nickel silicide (Ni4Si) (I4/m, #87), (110)-oriented surface, slab thickness = 15.3 Å by DFT-r2SCAN => surface energy 2.66 J/m2
TiCuAl5 (R3m), Zn substituting for Al (site 4 of 5), 1 in 20 by DFT-HSE06 => density of states within about 0.4 eV of the Fermi level 0.469 states/eV per atom
Hf2PSe (R3m, #160) by PET-MAD-S 1.6 (machine-learned potential) => volume 18.8 Å³/atom
ilmenite-type magnesium metagermanate (R-3, #148), Ge-site Nb (NbGe), sublattice concentration 1/8 by CAM-B3LYP => theoretical gap between filled and empty levels 5.081 eV, net spin moment of the cell 1 μB, largest spin moment on one atom 0.746 μB
filled skutterudite Pt4ThGe12, Pt-site Ag (AgPt), sublattice concentration 1/8 by DFT-PBEsol => density of states within about 0.4 eV of the Fermi level 0.417 states/eV per atom
ScV3Ru4 intermetallic (P4/mmm, #123) by DFT-r2SCAN => volume 13.9 Å³/atom
Hg10SSeTe8 (P1, #1), neutral missing Te atom (VTe) (site 3 of 8), 40-atom supercell by DFT-r2SCAN => mean outward shift of the defect site's first shell of neighbours -0.442 Å, largest shift of a host atom 3.132 Å
hafnium titanium selenide (Hf2TiSe6), Ti-site Sb (SbTi) in a sheet, sublattice concentration 1/4 by DFT (LDA) => work function 5.95 eV
Ti4TaRu3Al2 intermetallic (P4mm, #99), (110)-oriented surface, slab thickness = 4.3 Å by DFT-HSE06 => theoretical band gap 0.00 eV
strontium magnesium sulfide (Sr2MgS3) (P-3m1, #164), (10-10)-oriented surface, slab thickness = 10.5 Å by r²SCAN+D3(BJ) => electron affinity 2.62 eV
SrIn5 intermetallic (P6/mmm, #191) by TM (remark: doubtful: it includes the strain energy of another functional's geometry) => energy of formation -0.25 eV/atom
Sn4Cd4SeS5Te2 (I4mm, #107) by BEEF-vdW => theoretical band gap 0.00 eV
(11-20) ZnHg2STe2 surface (P3m1, #156), slab thickness = 4.4 Å by DFT-PBEsol => electron affinity 3.75 eV
CsHg2GaSe4 (I222) by DFT-r2SCAN => volume 33.0 Å³/atom
(001) AlSiP3 surface (Pnma, #62), slab thickness = 12.1 Å by DFT-r2SCAN => mean distance to the nearest neighbour 2.240 Å, distance between the film's outermost nuclei 10.77 Å, shortest distance between two atoms 2.108 Å
Mg2Ge2PAs3 (C2, #5), Ge-site In (InGe), sublattice concentration 1/8 by SCAN+rVV10 (remark: doubtful: it includes the strain energy of another functional's geometry) => substitution energy 0.51 eV
niobium disilicide (P3112, #151), Nb-site Zr (ZrNb), sublattice concentration 1/9 by PET-OMat-S (machine-learned potential) => substitution energy 0.15 eV
rubidium gold selenide (RbAuSe) (Cmcm, #63), (100)-oriented surface, slab thickness = 6.8 Å by DFT-r2SCAN => surface energy 0.19 J/m2
Sc4BiSe3 (I4/mmm) by PET-OMat-S (machine-learned potential) => shear modulus (Hill average) 34.08 GPa, Young's modulus (Hill average) 88.23 GPa, elastic constant C11 162.6 GPa, elastic constant C12 24.17 GPa, elastic constant C13 25.67 GPa, elastic constant C33 167.7 GPa
barium hexafluoronickelate(IV) (R-3m, #166), (11-20)-oriented surface, slab thickness = 11.0 Å by r²SCAN+rVV10 => surface energy 0.41 J/m2
W4PtCuAl10 intermetallic (I4/mmm, #139), Al-site Fe (FeAl) (next to 8 Al and 4 W), 10% Fe doping by DFT-r2SCAN => lattice constant a 5.376 Å, lattice constant c 16.26 Å, mean distance from the doped site to its 12 nearest neighbours 2.758 Å, change in volume per atom -0.766 %
zinc telluride (P6422, #181), Zn-site Ta (TaZn), sublattice concentration 1/12 by DFT-HSE06 => lattice constant a 4.264 Å, lattice constant c 9.835 Å, mean distance from the doped site to its 4 nearest neighbours 2.880 Å, change in volume per atom -0.602 %
YAuAgIn intermetallic (Imm2, #44) by DFT-r2SCAN => density of states within about 0.4 eV of the Fermi level 0.350 states/eV per atom, shear modulus (Hill average) 24.42 GPa, Young's modulus (Hill average) 67.42 GPa, Poisson's ratio (Hill average) 0.381, longitudinal speed of sound in a polycrystal 3.543 km/s, transverse speed of sound in a polycrystal 1.555 km/s
InAuZrTe3 (Cmcm) by PET-OMat-S (machine-learned potential) => shear modulus (Hill average) 10.58 GPa, Young's modulus (Hill average) 28.06 GPa, Poisson's ratio (Hill average) 0.326, longitudinal speed of sound in a polycrystal 2.331 km/s, transverse speed of sound in a polycrystal 1.183 km/s, elastic Debye temperature 128.8 K